Simulation summary

Q: What does DFT-r2SCAN give for FeNiSiP5 in C2/m?
A: The ΔEf is -0.31 eV atom⁻¹.

Q: What does r2SCAN+rVV10 give for CaSnSe2 in I41/amd?
A: The ΔEf is -1.37 eV atom⁻¹.

Q: What does DFT-r2SCAN give for Mn2GaB2 in Cmmm?
A: The ΔEf is -0.29 eV atom⁻¹.

Q: What does DFT-r2SCAN give for SrNiO2 in Pnma (non-spin-polarized)?
A: The ΔEf is -2.08 eV atom⁻¹.

Q: What does DFT-r2SCAN give for La4Ta2O11 in P42/n?
A: The ΔEf is -3.58 eV atom⁻¹.

Task: estimate the DFT-r2SCAN result for Ca6SnTe7F42 in R3.
Answer: ΔEf -2.81 eV atom⁻¹

Q: What does DFT-r2SCAN give for BaRuO4 in P21/c?
A: The ΔEf is -1.81 eV atom⁻¹.

Q: What does DFT-r2SCAN give for LaBN2 in Pnma?
A: The ΔEf is -1.44 eV atom⁻¹.

Task: estimate the DFT-r2SCAN result for LuHfN2 in I41/amd.
Answer: ΔEf -2.00 eV atom⁻¹

Task: estimate the DFT-r2SCAN result for Cd2SiS4 in Pnma.
Answer: ΔEf -0.78 eV atom⁻¹

Task: estimate the DFT-r2SCAN result for CuNiW4O11Te2 in I-4m2.
Answer: ΔEf -1.79 eV atom⁻¹

Q: What does DFT-r2SCAN give for La4Y2Cu3P3O6 in Cmc21?
A: The ΔEf is -2.56 eV atom⁻¹.